| crystal | space group | case | theory | remark | result |
|---|---|---|---|---|---|
| MnCo4Ni3 | P-4m2 | -1% uniaxial strain along [001] | MEAM (force field) | - | total energy per atom referenced to zero strain 0.542 meV per atom; stress along the uniaxial loading direction (positive for tension) -1.551 GPa |
| GeSiCSn | Pmn2_1, No. 31 | -2% uniaxial deformation along [001] | DFT (LDA) | - | total energy per atom referenced to zero strain 2.982 meV per atom; stress along the uniaxial loading direction (positive for tension) -2.677 GPa |
| ordered W0.5Mo0.5Se2 | P-6m2, No. 187 | -1.6% isotropic strain within the (0001) plane | PET-OMat-S+D3(BJ) (machine-learned potential) | - | total energy per atom referenced to zero strain 7.043 meV per atom; mean in-plane normal stress in the tension-positive convention -3.622 GPa |
| pyrargyrite (Ag3SbS3) | - | -2.4% isotropic strain within the (0001) plane | PET-OMat-S+D3(BJ) (machine-learned potential) | - | total energy per atom referenced to zero strain 1.800 meV per atom; mean in-plane normal stress in the tension-positive convention -0.634 GPa |
| CaMgB8 | Pmn2_1, No. 31 | -0.5% isotropic strain within the (001) plane | PET-OMat-S (machine-learned potential) | - | total energy per atom referenced to zero strain 0.482 meV per atom; mean in-plane normal stress in the tension-positive convention -1.679 GPa |
| ordered Sn0.25Si0.75O2 | C2/m, No. 12 | -2% uniaxial deformation along [010] | rigid-ion Morse (force field) | - | total energy per atom referenced to zero strain 4.343 meV per atom; stress along the uniaxial loading direction (positive for tension) -7.803 GPa |
| AuIn2Sn2Sb | R3m, No. 160 | +2.4% biaxial strain in (0001), no Poisson relaxation | PET-MAD-S 1.6 (machine-learned potential) | - | total energy per atom referenced to zero strain 8.138 meV per atom; mean in-plane normal stress in the tension-positive convention 1.861 GPa |
| rock-salt LaS | Fm-3m | +1% biaxial strain in the (001) plane | PET-OMat-S (machine-learned potential) | - | total energy per atom referenced to zero strain 3.100 meV per atom; mean in-plane normal stress in the tension-positive convention 1.906 GPa |
| pre-perovskite PbTiO3 | - | -2.25% biaxial strain in (110), no Poisson relaxation | DFT-r2SCAN | doubtful: it includes the strain energy of another functional's geometry | total energy per atom referenced to zero strain 0.023 meV per atom |
| ordered Cs0.5K0.5YCdN2 | I-42m, No. 121 | -1.6% isotropic strain within the (001) plane | PET-MAD-S 1.6 (machine-learned potential) | - | total energy per atom referenced to zero strain 5.823 meV per atom; mean in-plane normal stress in the tension-positive convention -2.491 GPa |
| ordered In0.5Ga0.5Se0.75Te0.25 | Cm, No. 8 | +1% isotropic strain within the (100) plane | PBE+D3(BJ) | - | total energy per atom referenced to zero strain 1.439 meV per atom; mean in-plane normal stress in the tension-positive convention 0.803 GPa |
| beta-BiI | - | +2.25% uniaxial deformation along [100] | PBE+D3(BJ) | - | total energy per atom referenced to zero strain 0.850 meV per atom; stress along the uniaxial loading direction (positive for tension) 0.311 GPa |
| Cd3SeTe2 | C222 | -3% biaxial strain in the (100) plane | DFT-r2SCAN | - | total energy per atom referenced to zero strain 13.04 meV per atom; mean in-plane normal stress in the tension-positive convention -2.252 GPa |
| EuNb2O6 | P4/mmm, No. 123 | +1% uniaxial deformation along [001] | SevenNet-0 (machine-learned potential) | - | total energy per atom referenced to zero strain 1.170 meV per atom; stress along the uniaxial loading direction (positive for tension) 2.582 GPa |
| TaVNbCN2 | Amm2 | -1.5% biaxial strain in the (010) plane | PET-OMat-S (machine-learned potential) | - | total energy per atom referenced to zero strain 8.186 meV per atom; mean in-plane normal stress in the tension-positive convention -8.140 GPa |
| Li2CdSiO4 | C2/m, No. 12 | -1.2% isotropic strain within the (001) plane | PET-OMAD-S (machine-learned potential) | - | total energy per atom referenced to zero strain 2.039 meV per atom; mean in-plane normal stress in the tension-positive convention -2.901 GPa |
| ordered Ga0.5Al0.5As | Cm, No. 8 | +0.75% uniaxial deformation along [100] | DFT-PBEsol | - | total energy per atom referenced to zero strain 0.478 meV per atom; stress along the uniaxial loading direction (positive for tension) 0.925 GPa |
| In2O3 | Pbcn | +6.75% shear strain between [010] and [100] | DFT-PBE | - | total energy per atom referenced to zero strain 13.18 meV per atom; shear stress τ 4.853 GPa |
| Ti4VCN4 | Immm, No. 71 | -1.5% biaxial strain in (001), no Poisson relaxation | GFN1-xTB (tight binding) | - | total energy per atom referenced to zero strain 6.621 meV per atom; mean in-plane normal stress in the tension-positive convention -9.547 GPa |
| WSnS4 | Imma, No. 74 | -0.5% uniaxial deformation along [010] | PET-OMat-S (machine-learned potential) | - | total energy per atom referenced to zero strain 0.074 meV per atom; stress along the uniaxial loading direction (positive for tension) -0.194 GPa |
| ordered Ta0.5Nb0.5Te2 | P-6m2, No. 187 | +2% biaxial strain in (0001), no Poisson relaxation | rev-vdW-DF2 | doubtful | total energy per atom referenced to zero strain 7.999 meV per atom |
| α-Si3N4 | P31c | -1% biaxial strain in the (11-20) plane | PET-OMAD-S (machine-learned potential) | - | total energy per atom referenced to zero strain 2.974 meV per atom; mean in-plane normal stress in the tension-positive convention -4.526 GPa |
| MnAl2O4 spinel | - | -2.4% isotropic strain within the (001) plane | SevenNet-0 (machine-learned potential) | - | total energy per atom referenced to zero strain 7.446 meV per atom; mean in-plane normal stress in the tension-positive convention -4.956 GPa |
| KLaSn2O6 | P4/mmm, No. 123 | +1% isotropic strain within the (110) plane | DFT-PBE | - | total energy per atom referenced to zero strain 2.261 meV per atom; mean in-plane normal stress in the tension-positive convention 2.749 GPa |